Computed values

[r2SCAN50] Ga₄VO₈ (space group #12) (remark: doubtful): theoretical max. energy gap near E_F = 7.577 eV
[r²SCAN] CrPdP, (101̄0) thin film, about 11 Å thick, with Mo for the outermost Cr (remark: doubtful): theoretical band-gap energy = 0.00 eV
[rev-vdW-DF2] Fr2ThI6 (space group P-3m1) (remark: doubtful: it includes the strain energy of another functional's geometry): formation energy per atom = -1.71 eV atom⁻¹
[HSEsol+SOC] ordered Ba₀.₅Ca₀.₅AgZn (112̄0) (space group #164), 7.0 Å film: theoretical band-gap energy = 0.00 eV
[mTASK] BaRa₃Te₄ (space group #221): hole eff. mass (directional harmonic avg.) = 0.547 m_e
[r²SCAN] Cs3CoH6 (space group Fm-3m), neutral H vacancy, 30-atom cell, from the pure elements: E_form = 1.02 eV
[PBEsol] Y8FeSb3Te2Se2 (space group C2/m): volume per atom = 26.4 Å3/atom
[r²SCAN] MgNi₂As (0 1 0) (space group #63), 14.4 Å film: surface energy γ = 1.24 J/m2
[r²SCAN] BiTeS₂O (1 0 1) (space group #129), 11.3 Å film (remark: doubtful): average DOS within approximately ±0.2 eV of the Fermi level = 0.215 states/eV per atom
[B3LYP] ordered CuAlS₀.₅Te₁.₅ (space group #5), Cl incorporated on the S sublattice, 1 in 4 (remark: doubtful): total spin moment m_s of the cell = 0.500 Bohr magnetons, maximum site-projected spin moment = 0.067 Bohr magnetons
[r2SCAN-L] MgZn₂SSe₂ (1 0 0) (space group #119), 9.9 Å film: theoretical minimum vertical band gap = 2.440 eV
[HSE06] Y₈GeAs₃Te₃ (space group #166), neutral Y vacancy defect (6-fold site), 30-atom cell: average DOS within approximately ±0.4 eV of the Fermi level = 0.293 states/eV per atom